## tantalum arsenide (TaAs) (I4₁md), -2.25% (001) biaxial strain, out-of-plane dimension fixed
PBE results
lowest optical-branch frequency at the BZ center (negative for an imaginary mode): 127.0 cm^-1

## N₄Nb₃Ta (Pm)
PBE results
lowest optical-branch frequency at the BZ center (negative for an imaginary mode): 103.1 cm^-1

## C₄N₄Nb₇Ta (C2)
MACE-MPA-0 (machine-learned potential) results
lowest optical-branch frequency at the BZ center (negative for an imaginary mode): 117.1 cm^-1

## CdZnO2 (P3m1), +0.75% biaxial strain in the (0001) plane
PBE results
lowest optical-branch frequency at the BZ center (negative for an imaginary mode): 68.31 cm^-1

## rock-salt TiN (Fm-3m), +1.5% uniaxial strain along [111]
LDA results
lowest optical-branch frequency at the BZ center (negative for an imaginary mode): 539.8 cm^-1

## As₂B₃P (Imm2), ε_biax = +1.6% in the (100) plane
rev-vdW-DF2 results
lowest optical-branch frequency at the BZ center (negative for an imaginary mode): 180.4 cm^-1

## GeMoSi₃Ti (Amm2)
PET-OMat-S (machine-learned potential) results
lowest optical-branch frequency at the BZ center (negative for an imaginary mode): 154.9 cm^-1

## antiperovskite AlNTi₃, pressure: 6 GPa
LDA results
lowest optical-branch frequency at the BZ center (negative for an imaginary mode): 130.0 cm^-1

## Sn3STe2 (P-3m1)
PET-OMAD-S (machine-learned potential) results
lowest optical-branch frequency at the BZ center (negative for an imaginary mode): 26.97 cm^-1

## tungsten disulfide (WS₂), 2D form
PET-MAD-S 1.6+D3(BJ) (machine-learned potential) results
lowest optical-branch frequency at the BZ center (negative for an imaginary mode): 262.0 cm^-1

## BInPSb (R3m), pressure: 3 GPa
r2SCAN results
lowest optical-branch frequency at the BZ center (negative for an imaginary mode): 65.61 cm^-1

## MoS₂Te₂W (P6̄m2)
r²SCAN+rVV10 results
lowest optical-branch frequency at the BZ center (negative for an imaginary mode): 28.08 cm^-1

## CdZn₂ (P6/mmm)
PET-OMAD-S (machine-learned potential) results
lowest optical-branch frequency at the BZ center (negative for an imaginary mode): 42.43 cm^-1

## antifluorite magnesium germanide
PBE results
lowest optical-branch frequency at the BZ center (negative for an imaginary mode): 209.2 cm^-1

## PbSSeSn (R3m)
PBEsol results
lowest optical-branch frequency at the BZ center (negative for an imaginary mode): 41.95 cm^-1

## Si₉Sn (I4̄m2), uniaxial [001] strain of +1%, laterally clamped
PET-MAD-S 1.6 (machine-learned potential) results
lowest optical-branch frequency at the BZ center (negative for an imaginary mode): 79.40 cm^-1

## cubic PbTiO3 (Pm-3m)
PBE results
lowest optical-branch frequency at the BZ center (negative for an imaginary mode): -179.1 cm^-1
relative permittivity ε_r (electronic contribution, averaged over directions): 8.366
measured: PbTiO3 (P4mm): electronic permittivity 7 (300 K)

## trigonal tellurium, uniaxial strain ε = +0.8% along [11̄00]
r²SCAN+D3(BJ) results
lowest optical-branch frequency at the BZ center (negative for an imaginary mode): 88.81 cm^-1

## Mo₂W (P3̄m1), uniaxial strain ε = -1.2% along [0001]
PET-OMAD-S (machine-learned potential) results
lowest optical-branch frequency at the BZ center (negative for an imaginary mode): 170.5 cm^-1

## CdLi₃ (Fm3̄m)
revPBE results
lowest optical-branch frequency at the BZ center (negative for an imaginary mode): 156.5 cm^-1

## wurtzite gallium phosphide
PET-MAD-S 1.6 (machine-learned potential) results
lowest optical-branch frequency at the BZ center (negative for an imaginary mode): 81.73 cm^-1

## AgI₄Sc (P2/m)
PET-OMat-S+D3(BJ) (machine-learned potential) results
lowest optical-branch frequency at the BZ center (negative for an imaginary mode): 34.26 cm^-1

## calcium titanate (CaTiO₃) (R3m)
PBE results
lowest optical-branch frequency at the BZ center (negative for an imaginary mode): 38.35 cm^-1
relative permittivity ε_r (electronic contribution, averaged over directions): 5.635
n_∞ (orientational average): 2.374
extraordinary minus ordinary refractive index: -0.100
measured: CaTiO3 (perovskite, Pnma): electronic permittivity 6.3; CaTiO3 (perovskite, optically isometric): refractive index 2.38 (at 589 nm, stabilised by a few per cent calcium aluminate in solid solution); CaTiO3 (perovskite, orthorhombic, Pnma): size of the birefringence 0.002 (single crystal, at 589 nm)

## AuLi₃ (Fm3̄m)
MS2 results
lowest optical-branch frequency at the BZ center (negative for an imaginary mode): 180.6 cm^-1